DFT results

PBEsol on r2SCAN geometries gives Ni on Rh's site at the coherent twin boundary on (111) in Rh [Fm-3m] (remark: not checked against measurements; this method finds another magnetic state) an E_seg at the site nearest the fault plane, negative for binding of -0.051 eV and a ΔE_seg at the r2SCAN-preferred site near the fault (not the lowest-energy site in the present method), negative if bound of -0.017 eV.